{"formula": "In3Ga2Te5", "sg": "I4/mmm", "xc": "HSE12", "density of states N(E) averaged over approximately E_F ± 0.2 eV [states/eV per atom]": 0.357}
{"formula": "TaMoN2", "sg": "#187", "case": "(11-20) face, 5.7 Å thick film", "xc": "r2SCAN meta-GGA", "density of states N(E) averaged over approximately E_F ± 0.2 eV [states/eV per atom]": 0.423}
{"formula": "In2Te", "sg": "#12", "xc": "HSE06 hybrid DFT", "density of states N(E) averaged over approximately E_F ± 0.2 eV [states/eV per atom]": 0.175}
{"formula": "ScZr8", "case": "(001) film, about 9 Å thick", "xc": "rev-vdW-DF2", "density of states N(E) averaged over approximately E_F ± 0.2 eV [states/eV per atom]": 1.867}
{"formula": "Mg3In2Ga", "sg": "Cmmm", "case": "(010) surface, 20.4 Å film", "xc": "DFT (PBEsol)", "density of states N(E) averaged over approximately E_F ± 0.2 eV [states/eV per atom]": 0.458}
{"formula": "La3Ag2Zn", "sg": "#123", "case": "(110) face, 5.3 Å thick film", "xc": "r2SCAN meta-GGA", "density of states N(E) averaged over approximately E_F ± 0.2 eV [states/eV per atom]": 1.397}
{"formula": "Ti2RuAl3", "sg": "#194", "case": "(10-10) face, 13.2 Å thick film", "xc": "HISS+SOC", "density of states N(E) averaged over approximately E_F ± 0.2 eV [states/eV per atom]": 0.591}
{"formula": "NbSn3S8", "sg": "#12", "case": "2D sheet, number of layers: 1", "xc": "BEEF-vdW", "density of states N(E) averaged over approximately E_F ± 0.2 eV [states/eV per atom]": 0.179}
{"formula": "BaPdInSn2", "case": "film, in (100) orientation,, slab thickness of about 10 Å, surface indexed in the ordered cell", "xc": "HSE12s+SOC", "density of states N(E) averaged over approximately E_F ± 0.2 eV [states/eV per atom]": 0.454}
{"formula": "Ag2Al3", "sg": "R-3m", "case": "(10-11) surface, 10.2 Å film", "xc": "r2SCAN meta-GGA", "density of states N(E) averaged over approximately E_F ± 0.2 eV [states/eV per atom]": 0.276}
{"formula": "VPdAu", "sg": "I4mm", "case": "(110) surface, 13.6 Å film", "xc": "r2SCAN meta-GGA", "density of states N(E) averaged over approximately E_F ± 0.2 eV [states/eV per atom]": 0.734, "spin polarization P close to the Fermi level [%]": 52.57, "highest spin magnetic moment among all atomic sites [μ_B]": 2.441}
{"formula": "Zr2Sn", "case": "film, in (100) orientation,, ca. 8 Å thick, outermost tin exchanged for lead", "xc": "WC", "density of states N(E) averaged over approximately E_F ± 0.2 eV [states/eV per atom]": 1.290}